Computed values

r2SCAN meta-GGA gives the 48 In atoms in In-Ga-Zn oxide (amorphous, 4:1:1 metal atomic ratio) (non-defective cell, melt-quench realization 6) (remark: not checked against measurements; a learned potential made the glass) a site-averaged In 1s binding energy shift ΔE_B neglecting final-state effects for the 18 atoms with a first coordination shell of 5 O, relative to the overall In average of 0.15 eV and a site-averaged In 1s binding energy shift ΔE_B neglecting final-state effects for the 27 atoms with a first coordination shell of 6 O, relative to the overall In average of -0.12 eV.
rev-vdW-DF2 gives H2O* → OH* + H* on EtCp-precovered Ru(10-15) (1.8 EtCp/nm²) (A = 1.69 nm²) a TS O···H distance (bond cleavage) of 1.37 Å, an imaginary frequency of the transition state (magnitude, rigid slab) of 1062 cm^-1, a net QTAIM charge on the adsorbate in the transition state of -0.35 e and a ΔE_ZPE‡ for the forward reaction of -0.18 eV.
DFT (PBEsol) predicts that polar orthorhombic ZrO2 (space group Pca2_1) with 3.12% of the cations replaced by Sr and 3.12% by Mo (zero pressure, single Zr30SrMoO64 SQS realization, uniform (no nucleation or domain walls) switching via Pbcm with through-plane O displacement past the cations) (remark: not checked against measurements) has a polarization switching barrier of 126.7 meV per formula unit, a total energy change on polarization reversal with the dopant configuration frozen of 0.8 meV per formula unit and a P_sp (half the switching charge along c) of 67.4 μC/cm2.
r2SCAN meta-GGA predicts that a free-standing 1.14 nm thick (001) film of tetragonal TaP (space group I41md) (asymmetric slab of 8 atomic layers, ordered H adlayer (9 atoms/nm²) on the Ta-terminated top surface) has an adsorbate height h_H measured from the film's topmost atom of 1.19 Å and a shortest H(ads)–Ta interatomic distance of 2.04 Å.
r2SCAN+rVV10 gives the reaction AsH2C(CH3)3(g) → AsHC(CH3)3* + H* (dissociative adsorption) at two atoms of one trimer (bare As and bare As) on bare InAs(111)B surface in its (2×2) phase (surface supercell of 1.92 nm²) (remark: not checked against measurements) an adsorption energy of the reactant before it reacts (negative values mean binding) of -0.45 eV and a ΔE_rxn from the separated reactants to the product of -0.38 eV.
ωB97M-V/SMD//B3LYP-D4 gives the breaking of the Ge-O bond in a cluster model of GeO, Ge(OH)-OGeOH, on reaction with HF2⁻ in the aqueous phase (associative pathway, 3 additional explicit waters, etchant concentration 1 mol/L) (remark: this method missed its lab check; no saddle was found, so a constrained structure stands in for it; in ωB97M-V/SMD it lies below a neighboring minimum, so is no barrier from that side) an activation free energy ΔG‡ from the isolated reactants to TS1 at 25 °C (H transfer with formation of the Ge-F bond) of 26.5 kJ mol⁻¹.
CCSD(T)//ωB97X-D3(BJ) predicts that the gas-phase dissociative ionization e⁻ + Ti(MeCp)H3 → Ti(MeCp)H2 + H⁺ + 2 e⁻ (remark: not checked against measurements; some of this molecule's thresholds have a large triples correction) has a thermochemical threshold at 0 K of 16.12 eV.
HSE06-D3(BJ)//r2SCAN+rVV10 predicts that the reaction O-H* + ScCp3 → O-Sc(C5H5)2* + CpH (first ligand exchange) on α-cristobalite SiO2(101) with 4.9 single silanols per nm² (1.63 nm² cell) (remark: not checked against measurements; a ligand has slipped in that state) has a ΔE_ads of the pre-reaction complex (negative when bound) of -1.33 eV.